DFT results

Crystal & Symmetry & Case & Theory & Result & experiment \\
\hline
orthorhombic TlCdAsSe3 & Pmn21, #31 & temperature: 300 & Boltzmann equation in r²SCAN+rVV10 & mean κ_lat at T = 300 K obtained by solving the phonon Boltzmann equation with r2SCAN force constants 0.42 W m-1 K-1; r2SCAN BTE phonon thermal conductivity κph in the direction of poorest heat conduction at 300 K 0.37 W m-1 K-1; ratio of largest to smallest principal lattice thermal conductivity at 300 K from the phonon Boltzmann equation at the r²SCAN level 1.18; mean fractional phonon linewidth ⟨Γ/ω⟩ at T = 300 K from vdW-corrected r²SCAN 4.9 %; relative coherence contribution to the lattice thermal conductivity at 300 K (dispersion-corrected r2SCAN) 31 % & - \\
orthorhombic Cu3TaTe2Se2 & Cmm2, #35 & temperature: 300 & Boltzmann equation in r²SCAN & mean κ_lat at T = 300 K obtained by solving the phonon Boltzmann equation with r2SCAN force constants 4.20 W m-1 K-1; r2SCAN BTE phonon thermal conductivity κph in the direction of poorest heat conduction at 300 K 4.01 W m-1 K-1; ratio of largest to smallest principal lattice thermal conductivity at 300 K from the phonon Boltzmann equation at the r²SCAN level 1.09; average phonon linewidth-to-frequency ratio at 300 K from the Boltzmann transport equation with r2SCAN 1.63 %; off-diagonal share of the lattice thermal conductivity at 300 K from r2SCAN Boltzmann transport 1.19 % & - \\
monoclinic Cu3SnP7 & P21/m, #11 & temperature: 300 & Boltzmann equation in r²SCAN & mean κ_lat at T = 300 K obtained by solving the phonon Boltzmann equation with r2SCAN force constants 2.97 W m-1 K-1; r2SCAN BTE phonon thermal conductivity κph in the direction of poorest heat conduction at 300 K 2.43 W m-1 K-1; ratio of largest to smallest principal lattice thermal conductivity at 300 K from the phonon Boltzmann equation at the r²SCAN level 1.49; average phonon linewidth-to-frequency ratio at 300 K from the Boltzmann transport equation with r2SCAN 1.42 %; off-diagonal share of the lattice thermal conductivity at 300 K from r2SCAN Boltzmann transport 5.32 % & - \\
cubic BeAl2O4 & Fd-3m, #227 & temperature: 300 & Boltzmann equation in r²SCAN & mean κ_lat at T = 300 K obtained by solving the phonon Boltzmann equation with r2SCAN force constants 35.00 W m-1 K-1; r2SCAN BTE phonon thermal conductivity κph in the direction of poorest heat conduction at 300 K 35.00 W m-1 K-1; ratio of largest to smallest principal lattice thermal conductivity at 300 K from the phonon Boltzmann equation at the r²SCAN level 1.00; average phonon linewidth-to-frequency ratio at 300 K from the Boltzmann transport equation with r2SCAN 0.54 %; off-diagonal share of the lattice thermal conductivity at 300 K from r2SCAN Boltzmann transport 2.59 % & BeAl2O4 (olivine, Pnma): thermal conductivity = 0.23 W/(cm K) (single crystal) \\
trigonal NaYCd2S4 & P-3m1, #164 & temperature: 300 & Boltzmann equation in r²SCAN & mean κ_lat at T = 300 K obtained by solving the phonon Boltzmann equation with r2SCAN force constants 3.64 W m-1 K-1; κ_lat along the lowest-conductivity axis (T = 300 K, r²SCAN) 1.95 W m-1 K-1; lattice thermal conductivity anisotropy κ_max/κ_min at 300 K (r2SCAN) 2.3; mean fractional phonon linewidth ⟨Γ/ω⟩ at T = 300 K from r²SCAN 2.9 %; off-diagonal share of the lattice thermal conductivity at 300 K from r2SCAN Boltzmann transport 3.26 % & - \\
orthorhombic Cu2TiSe3 & C222, #21 & temperature: 300 & Boltzmann equation in r²SCAN+rVV10 & mean κ_lat at T = 300 K obtained by solving the phonon Boltzmann equation with r2SCAN force constants 1.48 W m-1 K-1; r2SCAN BTE phonon thermal conductivity κph in the direction of poorest heat conduction at 300 K 0.77 W m-1 K-1; ratio of largest to smallest principal lattice thermal conductivity at 300 K from the phonon Boltzmann equation at the r²SCAN level 2.62; average phonon linewidth-to-frequency ratio at 300 K from the Boltzmann transport equation with r2SCAN 5.29 %; off-diagonal share of the lattice thermal conductivity at 300 K from r2SCAN Boltzmann transport 8.82 % & - \\
double perovskite Sr2AlNbO6 & - & temperature: 300, grain: 20 & Boltzmann equation in r²SCAN & mean κ_lat at T = 300 K obtained by solving the phonon Boltzmann equation with r2SCAN force constants 8.89 W m-1 K-1; r2SCAN BTE phonon thermal conductivity κph in the direction of poorest heat conduction at 300 K 8.89 W m-1 K-1; ratio of largest to smallest principal lattice thermal conductivity at 300 K from the phonon Boltzmann equation at the r²SCAN level 1.00; average phonon linewidth-to-frequency ratio at 300 K from the Boltzmann transport equation with r2SCAN 2.07 %; off-diagonal share of the lattice thermal conductivity at 300 K from r2SCAN Boltzmann transport 8.67 %; average lattice thermal conductivity at 300 K for a grain size of 20 nm (r2SCAN) 5.8 W m-1 K-1 & - \\
orthorhombic Be2BO2(BO3) & Ima2, #46 & temperature: 300 & Boltzmann equation in r²SCAN & mean κ_lat at T = 300 K obtained by solving the phonon Boltzmann equation with r2SCAN force constants 19.08 W m-1 K-1; κ_lat along the lowest-conductivity axis (T = 300 K, r²SCAN) 9.80 W m-1 K-1; ratio of largest to smallest principal lattice thermal conductivity at 300 K from the phonon Boltzmann equation at the r²SCAN level 2.89; average phonon linewidth-to-frequency ratio at 300 K from the Boltzmann transport equation with r2SCAN 1.51 %; off-diagonal share of the lattice thermal conductivity at 300 K from r2SCAN Boltzmann transport 2.41 % & - \\